First-principles data

With r2SCAN meta-GGA, we obtain for the (110) face of Cu$_{3}$BiS$_{4}$ in Pmn2$_{1}$, orthorhombic a workfunction of 5.56 eV.
With r2SCAN meta-GGA, we obtain for the (001) face of HgLi$_{2}$GeSe$_{4}$ in I$\bar{4}$2m, tetragonal a specific surface energy of 0.38 J/m2.
With r2SCAN meta-GGA, we obtain for the (100) surface of orthorhombic LaScO3 in Pnma an ionisation energy of 5.81 eV.
Calculations on the (211) face of Zn$_{3}$Ta in Pm$\bar{3}$m, cubic with r2SCAN meta-GGA yield a specific surface energy of 2.26 J/m2.
With r2SCAN meta-GGA, we obtain for A15 Nb3Ge in Pm-3n (remark: the magnetic order is undecided) a magnetic moment of 0.13 μB per atom.
With r2SCAN meta-GGA, we obtain for MoTiC$_{2}$ in R$\bar{3}$m, rhombohedral an E$_{f}$ of -0.52 eV atom⁻¹.
With r2SCAN meta-GGA, we obtain for CdAu$_{8}$ in I4/mmm, tetragonal a theoretical density of 17.56 g/cc, a ΔE vs. competing phases of -1 meV atom⁻¹, a cohesive energy E$_{c}$ of 3.23 eV atom⁻¹ and a N(E$_{F}$) of 0.30 per eV per atom.
Calculations on SbO$_{3}$H in Fdd2, orthorhombic with r2SCAN meta-GGA yield a volume per atom of 14.0 A^3/atom.
With r2SCAN meta-GGA, we obtain for SnFe$_{3}$Ge$_{2}$ in P6/mmm, hexagonal a r2SCAN saturation magnetization μ_0M_s of 0.00 T.
Calculations on Sr$_{3}$B$_{2}$O$_{6}$ in R$\bar{3}$c, rhombohedral with HSE06 hybrid DFT yield a calculated electronic band gap of 6.29 eV.
Calculations on AlHo$_{3}$C$_{3}$ in Pmma, orthorhombic with r2SCAN meta-GGA yield a volume per atom of 17.5 A^3/atom.
With r2SCAN+U, we obtain for WSi2O6 in C2/c a calculated minimum direct energy gap of 1.93 eV.